DFT results

- InGaZnO₄ (amorphous, surface OH: 6.9 nm⁻²), band of the Hf-O stretch of O bonded to Hf and two Zn (mixed with the symmetric Zn-O stretch of O bonded to Hf and two Zn; one mode per cell) at the reacting site before the step O-H* + O-HfCl3* → (O)2HfCl2* + HCl (earlier: HfCl4 binds at O-H and loses Cl as HCl), lateral cell size 1.2 nm²: PBEsol (remark: one small patch, and a learned potential made the glass) avg. bond length (stretching bonds) 1.932 Å
- α-cristobalite SiO₂(101) with a single-silanol density of 4.9 nm⁻², band of the Si-O stretch of OH bonded to Si (mixed with the bend of OH bonded to Si; motion of the slab's own bonds; the higher in wavenumber of 2 such; one mode per cell) at the reacting site before the step O-SiMe3* + SiH(NMe2)3 → O-SiH(NMe2)2* + SiMe3(NMe2) (earlier: SiMe3(NMe2) binds at O-H and loses NMe2 as HNMe2), lateral cell size 1.6 nm²: PBEsol avg. bond length (stretching bonds) 1.643 Å